Sr6Pd2Pt (space group Pnnm); DFT-r2SCAN; Pd 4d orbital occupancy per atom: 9.8; mean energy of the filled palladium 4d states measured from the Fermi level: -2.74 eV; Pt 5d orbital occupancy per atom: 9.6; mean energy of the filled platinum 5d states measured from the Fermi level: -2.89 eV
NbPt₄Be₃ (space group P4/mmm); DFT-r2SCAN; Nb 4d orbital occupancy per atom: 4.2; mean energy of the filled niobium 4d states measured from the Fermi level: -2.71 eV; Pt 5d orbital occupancy per atom: 8.8; mean energy of the filled platinum 5d states measured from the Fermi level: -4.51 eV
Na₂CrO₄·4H₂O (space group P2₁/c); DFT-r2SCAN; Cr 3d orbital occupancy per atom: 3.9; centroid of the occupied Cr 3d PDOS (E_VBM = 0): -3.10 eV; O 2p orbital occupancy per atom: 4.9; centroid of the occupied O 2p PDOS (E_VBM = 0): -2.12 eV; H 1s orbital occupancy per atom: 0.4; centroid of the occupied H 1s PDOS (E_VBM = 0): -6.05 eV
Tl₃Bi₂SbSe₆ (space group C2/m); r²SCAN+rVV10; Tl 6s orbital occupancy per atom: 1.9; centroid of the occupied Tl 6s PDOS (E_VBM = 0): -5.11 eV; Tl 6p orbital occupancy per atom: 1.0; Bi 6s orbital occupancy per atom: 2.0; centroid of the occupied Bi 6s PDOS (E_VBM = 0): -10.79 eV; Bi 6p orbital occupancy per atom: 2.3